DFT results

Compound  Symmetry  Theory  Remark  Result
Au₂CCoMg  P4/mmm  DFT-PBEsol  without LO-TO splitting  highest optical phonon frequency at Γ 686 1/cm
NiPd₃Pt₃Sn  Amm2  DFT-r2SCAN  -  cell parameter a 3.909 Å; lattice parameter b 7.866 Å; cell length c 7.880 Å; calculated density 14.83 g/cm^3; mean nearest-neighbour distance 2.733 Å